Calculations on rhombohedral ordered Hg0.2Cd0.8Se (R3m, no. 160) with GW (G0W0@r2SCAN) yield a calculated band gap of 0.99 eV.
With HSE06, we obtain for trigonal Cs3BaCa2H9 (P-3m1, no. 164) a calculated band gap of 3.76 eV.
Calculations on ZrNbFe4 (F-43m) with r2SCAN yield a calculated band gap of 0.00 eV.
With HSE06, we obtain for hexagonal MgSe (P6_3/m, no. 176) a calculated band gap of 3.89 eV. Experimentally, MgSe (zinc blende, F-43m) has a band gap of 4.05 eV (300 K).
With r2SCAN, we obtain for RbMn5Se8 (C2/m) a calculated band gap of 0.00 eV.
With HSE06, we obtain for tetragonal EuAu2Cl8 (I422, no. 97) a calculated band gap of 0.34 eV.
Calculations on Ta2SeS2 (P21/m) with r2SCAN yield a calculated band gap of 0.00 eV.
Calculations on orthorhombic PtSnSe (Pca2_1, no. 29) with HSE06 yield a calculated band gap of 0.65 eV.